DFT (PBE) run on Ag2PtO2 (space group R-3m) finished: calculated band gap = 0.00 eV
r2SCAN meta-GGA run on GeC7 (space group P-43m, No. 215), -0.5% (001) biaxial strain finished: calculated band gap = 2.57 eV
DFT (PBE) run on Sn3In2Ag2Au3 (space group C2/m, No. 12) finished: calculated band gap = 0.00 eV
r2SCAN meta-GGA run on SnBi2PbO6 (space group R32, No. 155), pressure: 6 GPa finished: calculated band gap = 1.05 eV
DFT (PBEsol) run on In8O8STe3 (space group P4/mmm, No. 123) finished: calculated band gap = 0.00 eV
SCAN run on GaCuOTe (space group P3m1, No. 156), pressure: 3 GPa finished: calculated band gap = 0.00 eV
HSE06@PBE run on hafnium orthosilicate (space group P2, No. 3) finished: calculated band gap = 6.48 eV; vs measured: HfSiO4 (amorphous): band gap 6.0 eV
HSE06 hybrid DFT run on Al2YLaO6 (space group R32, No. 155) finished: calculated band gap = 6.19 eV
SCAN run on dolomite-type SrB2SnO6 (space group R-3) finished: calculated band gap = 4.16 eV
HSE06@PBE run on Pb8S2Se3Te3 (space group Pmm2, No. 25) finished: calculated band gap = 0.79 eV
GW (G₀W₀@PBE) run on Ge4Se3Te (space group Pm, No. 6) finished: calculated band gap = 0.88 eV
HSEsol run on SiSn (space group P63mc) finished: calculated band gap = 0.63 eV
DFT (PBEsol) run on Al8CuPtIr2 (space group C222, No. 21), +2.4% strain along [001], no Poisson relaxation finished: calculated band gap = 0.00 eV
r2SCAN meta-GGA run on YSc2AlN4 (space group I-4m2) finished: calculated band gap = 0.87 eV
GW (G₀W₀@PBE) run on ScAl3N4 (space group Pm-3m), +3% uniaxial strain along [110] finished: calculated band gap = 3.28 eV
HSE06@PBE run on Sn2OF2 (space group C2/m, No. 12), +0.5% (001) biaxial strain (remark: doubtful: the k-points may have missed a band edge, or a crossing of bands) finished: calculated band gap = 3.27 eV